Computed values

| Formula | Symmetry | System | Method | Remark | Result |
|---|---|---|---|---|---|
| the third transition state in the aqueous cleavage of the Si-F bond of Si(OH)3-F by water | - | 4 further explicit waters, in pure water, associative path; at this point: Si-F breaks | B3LYP-D4/C-PCM | - | Si–F distance to the leaving group 2.260 Å; magnitude of the imaginary wavenumber 181 cm⁻¹ |
| the reaction CHCCHC* → 2 CHC* on Rh(100) | - | - | optB88-vdW//rev-vdW-DF2 | the same calculation in rev-vdW-DF2 missed its lab check | activation energy from the adsorbed reactant 0.99 eV |
| clean Cu(111) | - | band of the C-O stretch of CO bonded to three Cu (one mode per cell) at the reacting site after the step Mo(CO)6 → Mo(CO)5* + CO*, 0.9 nm² surface cell | r²SCAN+rVV10 | not checked against measurements; the product may have lower forms | per-cell infrared absorption intensity for light polarized normal to the surface 30 km/mol |
| cubic N1 W1 | Pm-3m | S_{i} migration, S_N at rest (N ejected), p(S2) = 1 bar, infinite dilution, compound formation suppressed | r²SCAN+rVV10 + harmonic transition-state theory on rescaled r²SCAN geometries and vibrations | not checked against measurements; the lowest interstitial has a host atom off its site, which may take a high barrier to reach; in the undisturbed crystal it would dissolve less, bind to vacancies more strongly and perhaps move faster; one saddle of the network is mostly a move of host atoms, with an assumed prefactor; a lower path may have been missed | log₁₀[Φ/(atoms m⁻¹ s⁻¹)] at 100 °C -74.8; log₁₀[Φ/(atoms m⁻¹ s⁻¹)] at 400 °C -33.9; log₁₀[Φ/(atoms m⁻¹ s⁻¹)] at 800 °C -14.8 |
| Ir(111)-(2×2) with 0.25 ML of O in fcc sites | - | Cl atom (bonded to W, and to Ir of the surface; Cl-W 2.82 Å, Cl-surface Ir 2.34 Å) of intact adsorbed WOCl4, adsorbed at a surface density of 0.98 × 10¹⁴ per cm² | r²SCAN ΔSCF on r²SCAN+rVV10 geometries | its lab check passed, but had no case like this; partly dissociated, with a bond stretched by over 18%; at best metastable, as a reacted form is lower; a bond of the surface opens | Cl 2p3/2 core-level binding energy (CLBE, Fermi-level reference, aligned to one measured peak) 197.39 eV |
| 4H-SiC with SiO2 films on its polar faces | - | C atom (bonded to 1 H at 1.10 Å and 3 Si at 1.86 to 1.87 Å; bonded to the added H; 1.0 Å into the 4H-SiC from the interface at the Si face (0001) of 4H-SiC) at a Si vacancy with added 3 H (charge 0; spin moment 1 μB; 3.1 Å into the 4H-SiC from the interface at the Si face (0001) of 4H-SiC) in a stack | PBEsol ΔSCF on HSE06 geometries | atoms' shifts narrowly missed their lab check; one small model of the interface; the mean of any spin-split line | defect-induced shift in the C 1s binding energy of the same atom 0.06 eV |
| (101) surface of α-cristobalite SiO2 with 4.9 Q³ silanols per nm² | - | reaction La-O-H* + ZnEt2 → La-O-ZnEt* + C2H6 (next cycle's ligand exchange; following O-H* + LaCp3 → O-La(C5H5)2* + CpH and then O-La(C5H5)2* + H2O → O-La(C5H5)(OH)* + CpH and then O-La(C5H5)(OH)* + H2O → O-La(OH)2* + CpH; the grafted La is bonded to two O and two OH of the surface), cell area 1.63 nm² | r²SCAN+rVV10 | this method missed its lab check on barriers; a higher saddle may lie on the way; the starting surface has a lower form | energy of the transition state with respect to the infinitely separated reactants -0.74 eV; reverse barrier height measured from the adsorbed product state 1.90 eV |
| AlHCl adsorbed on the Al/Cu-terminated (001) surface of η2-CuAl, indexed with b < c < a | - | - | rev-vdW-DF2 | - | d_min(Al–Cu), adsorbate Al to surface Cu 2.58 Å; shortest Al(adsorbate)–Al(surface) bond length 2.66 Å; d_min(H–Al), adsorbate H to surface Al 1.73 Å; d(Al–Cl) in the adsorbate 2.14 Å; d(Al–H) in the adsorbate 1.74 Å |
| monoclinic HfO2 | - | Y_{Hf}–Y_{Hf}, charge -1, spin 1/2, about C1 symmetry, nucleus: Y with 7 O at 2.17 to 2.34 Å, part of the defect, 2.33 Å from the atom with the most spin | HSE | a lower, rearranged state exists; the isotropic part lacks core polarization | smallest-magnitude principal component of A(⁸⁹Y) 3.97 MHz; ⁸⁹Y hyperfine A-tensor eigenvalue of second-largest magnitude 4.10 MHz; yttrium-89 principal hyperfine coupling of greatest magnitude 4.46 MHz |
| HfO2:S in the polar Pca21 orthorhombic phase, 1.56% anion-site substitution | - | free of stress, Hf32O63S per cell, coherent 180° polarization switching through the tetragonal (t) phase | r²SCAN+rVV10 | the tetragonal structure is no minimum here, so the path may pass by others | anion switching displacement relative to the cations (mean) 0.600 Å; path-averaged effective charge of an anion -1.94 e |
| step Ni(CH2CHCH2)2* + H* → Ni(CH2CHCH2)* + CH3CHCH2* on Ni2Al3(10-11) with Al termination | - | - | rev-vdW-DF2 | a lower path, on which other bonds change too, may exist; an earlier saddle may be higher | nickel-carbon distance in the activated complex (bond being broken) 2.51 Å; r(C···H) of the newly forming bond in the transition structure 1.50 Å; modulus of the imaginary harmonic frequency of the transition structure on a rigid slab 855 cm⁻¹; net Bader charge of the adsorbate at the transition state -2.75 e; ZPE difference between transition state and initial state -0.02 eV |
| isolated Mn adatom on Ru(0001) under 1.5% biaxial compressive strain | - | - | transition-state theory on PBEsol with r²SCAN+rVV10's prefactor | not checked against measurements | hopping rate per path in the easiest direction at 25 °C 1.7e+09 s⁻¹; hopping rate per path in the easiest direction at 100 °C 7.1e+09 s⁻¹; hopping rate per path in the easiest direction at 250 °C 3.6e+10 s⁻¹; hopping rate per path in the easiest direction at 400 °C 9e+10 s⁻¹ |
| a single Ni adatom on Si(100)-(2×1), with one OH and one H on each dimer, and every OH on the same side of the row | - | - | HSE06//r²SCAN+rVV10 | the same calculation in r2SCAN+rVV10 missed its lab check on barriers; it lies within the top layers, so is no ordinary adatom; the saddle lies beneath the surface | activation energy for adatom hopping along the easiest direction 0.722 eV |
| interstitial H near the interface of SiO2 on GaN(1-100) | - | 4.6 Å into the amorphous SiO2 from interface 1, bonded to 1 O at charge +1, bonded to 1 Si at charge -1, Fermi level at the VBM of GaN, against H2 molecules | r²SCAN | one site in one model; not checked against measurements | E^f (q = 0) 2.25 eV |
| 2H-AlN | - | N_{i}–Y_{Al}, charge +2, spin 1/2, about C1 symmetry, nucleus: Al with 4 N at 1.82 to 1.96 Å, 2.79 Å from the atom with the most spin | HSE | the isotropic part lacks core polarization | a_iso(²⁷Al) 26.4 MHz; ²⁷Al dipolar hyperfine coupling b (A_∥ = a_iso + 2b) 7.52 MHz |
| Cu substituting for Ni at the coincidence interface of NiAl(110) with Ta-terminated WC-type TaN(0001) | - | area per solute 1.51 nm², supercell with 13:20 surface cells, rotation angle 16.1°, in-plane strains in TaN of 1.5% and -0.6% | RPBE | not checked against measurements; an idealized interface, with no sites tried inside the TaN | impurity segregation energy at the most favourable site with respect to a substitutional lattice site in bulk NiAl (negative = exothermic) -0.19 eV |
| α-quartz GeO2 | P3121 | Al on Ge's site, charge +1, spin 1, about C2 symmetry, nucleus: Ge with 4 O at 1.72 to 1.75 Å, 3.76 Å from the atom with the most spin, mean of 2 alike | DD-PBE0 on HSE06 geometries | the isotropic part lacks core polarization | ⁷³Ge Fermi contact hyperfine interaction 0.68 MHz; anisotropic ⁷³Ge hyperfine coupling constant b (A∥ = a + 2b) -0.06 MHz |
| amorphous In-Zn oxide (In:Zn = 1:1) | - | O atom (neighbours In at 2.14 Å (which has 5 O), In at 2.15 Å (4 O), In at 2.16 Å (4 O); 1.53 Å from the defect) at an O vacancy (charge +2; the missing O was bonded to 4 In; nearest metals In at 1.7 Å, In at 2.5 Å, In at 2.7 Å, In at 2.7 Å and Zn at 3.5 Å) | LAK on r²SCAN geometries | such values missed their lab check; a learned potential made the glass; the structure isn't a minimum in HSE06 | C_Q(¹⁷O) 4.69 MHz; η_Q 0.31 |
| amorphous oxide of In and Ga in the atomic ratio 3:1 | - | O atom (of a hydroxyl; neighbours In at 2.18 Å (which has 6 O), In at 2.20 Å (5 O), In at 2.33 Å (6 O); H at 0.971 Å; 0.97 Å from the defect) at interstitial H (charge +1; as a hydroxyl; nearest metals In at 2.7 Å, In at 2.7 Å, In at 2.8 Å, Ga at 3.1 Å and In at 3.5 Å), broadening of 1 eV, energy axis shifted so the ZnO peak matches experiment | r²SCAN with half a core hole | not checked against measurements; a learned potential made the glass | O K-edge XAS peak cross-section (1st of 4 peaks) 1.13 Mb; maximum cross-section σ_max of O K-edge absorption peak 2 of 4 0.89 Mb; O K-edge absorption cross section at the 3rd of 4 peaks 0.89 Mb; oxygen K-edge X-ray absorption cross section at peak 4 of 4 0.48 Mb |
| amorphous indium gallium zinc oxide with an atomic ratio of In:Ga:Zn = 1:1:2 | - | O atom (bonded to 4 In; 3.26 Å from the defect) at interstitial H (charge +1; as a hydroxyl; nearest metals In at 2.7 Å, In at 2.8 Å, Zn at 2.9 Å, Zn at 2.9 Å and Ga at 3.1 Å) | HSE06 on r²SCAN geometries | such values missed their lab check; a learned potential made the glass | C_Q(¹⁷O) -3.76 MHz |
| interfacial Ge dangling bond (Si₂Ge back-bonds) at SiO2 on unstrained Si0.75Ge0.25(001) | - | 0.9 Å into the Si0.75Ge0.25 from interface 1, total charge 0, reaction: Ge• + HF → Ge-F + H | r²SCAN+rVV10 + transition-state theory with a kT/h prefactor | one path at one site in one model; the released atom ends up bonded, not free; not checked against measurements | log10 of the forward rate constant (s⁻¹) from the ZPE-corrected barrier at 125 °C -0.2; log10 of the forward rate constant (s⁻¹) from the ZPE-corrected barrier at 400 °C 5.4 |
| dissociation of adsorbed N2H4 into 2 adsorbed NH2 on Mo(321) with 12.6 preadsorbed NH per nm² | - | supercell area of 1.11 nm² | harmonic transition-state theory on optB88-vdW//rev-vdW-DF2 | the same calculation in rev-vdW-DF2 missed its lab check on clean surfaces' barriers; the barrier may be too high, as the path starts above the reactants' lowest state; any barrier to entering the layer is left out | log10 of the reactive uptake coefficient at 300 °C, excluding site blocking by the layer 0.0 |
| amorphous indium gallium zinc oxide with an atomic ratio of In:Ga:Zn = 1:2:1 | - | O atom (bonded to 2 In and 2 Ga; 3.64 Å from the defect) at interstitial H (charge +1; as a hydroxyl; nearest metals Ga at 2.3 Å, In at 2.6 Å, Ga at 2.8 Å, Ga at 2.8 Å and Ga at 2.9 Å) | LAK on r²SCAN geometries | such values missed their lab check; a learned potential made the glass | C_Q(¹⁷O) 1.80 MHz |
| H-saturated Si0.5Ge0.5(100)-(2×1) with one H per dimerized surface atom | - | band of the bend of GeH bonded to three Si (2 modes per cell) at the reacting site before the step Si-H* + Hf(NEtMe)4 → Si-Hf(NEtMe)3* + HNEtMe, 1.2 nm² surface cell | r²SCAN+rVV10 | not checked against measurements; one random arrangement of the alloy | per-cell infrared absorption intensity for light polarized normal to the surface 0.4 km/mol |
| 4H-SiC | P63mc | complex formed by vanadium substituting for Si and S substituting for C, 4H polytype, charge 0, spin 3/2, on the quasi-cubic site of C and the quasi-cubic site of Si, about Cs symmetry, nucleus: C with 3 Si at 1.81 to 1.83 Å and 1 V at 2.02 Å, 2.02 Å from the atom with the most spin | HSE | - | principal ¹³C hyperfine coupling constant of smallest magnitude -7.64 MHz; ¹³C hyperfine principal value A_2 (intermediate in magnitude) -9.21 MHz; ¹³C hyperfine tensor eigenvalue with the largest absolute value -11.2 MHz; core-polarization contribution to the ¹³C isotropic hyperfine coupling constant 1.02 MHz |
| trigonal C1 W2 | P-31m | Au_{C} center, lowest of the nonequivalent sites, elemental-reference or zero-vacancy-energy bounds for the rich limits, equilibrium with other compounds disregarded | PBEsol on r²SCAN geometries | not checked against measurements | solution energy of Au under W-rich conditions, relative to bulk Au 5.91 eV; solution energy of Au under C-rich conditions, relative to bulk Au 6.12 eV |
| adsorbed C2H2 on CoAl(110) (mixed Al/Co termination, AlCl precoverage 4.4 nm⁻²) | - | supercell area of 0.91 nm² | rev-vdW-DF2 | - | net QTAIM charge on the adsorbate -1.26 e; work function change upon adsorption, ΔΦ -0.25 eV; top harmonic vibrational frequency of the adsorbed species 2975 cm⁻¹ |
| β-Si3N4(0001) with 6.0 OH and 6.0 NH per nm², after adsorbing 5.3 HCl per nm² | - | 1.50 nm² cell | r²SCAN+rVV10 | a rebuilt layer, which a real surface needn't reach; the starting surface has a lower form | q_N from Bader analysis before modification, averaged over surface N that will bond to 1 added H -2.27 e; ⟨q_Bader⟩ after modification, surface N coordinated by 1 added H -1.97 e; mean N–Si back-bond length before modification, for back bonds that stay intact, surface N bonded to 1 of the added H 1.717 Å; ⟨d(N–Si)⟩ of the intact back bonds after modification for surface N bonded to 1 of the added H atoms 1.786 Å |
| VN | P-6m2 | Na migration by the vacancy mechanism, on V's site, paired with a vacancy of V | r²SCAN | not checked against measurements; a structure wasn't relaxed in its final electronic state | E_b(solute–vacancy), with E_b > 0 for attraction 0.49 eV |
| bare (010) surface of NiSi (space group Pnma, b < a and b < c) | - | N atom (bonded to 2 H and C, and to Si of the surface) of intact adsorbed MeNH2, adsorbed at a surface density of 0.89 × 10¹⁴ per cm² | RPBE ΔSCF on r²SCAN+rVV10 geometries | its lab check passed, but had no case like this; the thin slab distorts; the surface is metastable, as it has a lower form | N 1s core-level binding energy (CLBE, Fermi-level reference, aligned to one measured peak) 401.00 eV |
| trigonal Al3 Pt2 | P-3m1 | unsupported (10-10) film with a thickness of 0.44 nm, made, 4-layer slab, Al-terminated on both sides | r²SCAN | - | Fermi-level DOS per atom 0.309 states/(eV atom) |
| zinc-blende BN | - | Si_{B}–S_{N}, defect charge of 0 | r²SCAN | such values missed their lab check, which had only other elements | B 1s ΔBE (initial state, defective minus perfect crystal, 2-atom average at 2.3 Å from the defect center) 0.07 eV; initial-state B 1s BE shift vs. pristine bulk (one atom, 2.4 Å from defect center) 0.07 eV; B 1s ΔBE (initial state, defective minus perfect crystal, 2-atom average at 2.6 Å from the defect center) -0.50 eV; initial-state B 1s BE shift vs. pristine bulk (one atom, 2.9 Å from defect center) -1.37 eV; B 1s ΔBE (initial state, defective minus perfect crystal, 2-atom average at 3.1 Å from the defect center) 0.16 eV; initial-state B 1s BE shift vs. pristine bulk (one atom, 4.9 Å from defect center) -0.33 eV |